r2SCAN molecular dynamics gives the recoil ejection of H from the surface of surface obtained by adding 21.2 H atoms per nm² to bare W(110) (2.985 eV H recoil perpendicular to and away from the surface, outermost site, 2 H–W surface bonds, cell area 0.85 nm², 0 K, one run) an outward normal displacement of H at t = 2.34 fs of 0.53 Å, an outward normal displacement of H at t = 5.26 fs of 1.06 Å, an outward normal displacement of H at t = 9.69 fs of 1.57 Å, an outward normal displacement of H at t = 16.59 fs of 2.08 Å and an outward normal displacement of H at t = 24.11 fs of 2.51 Å.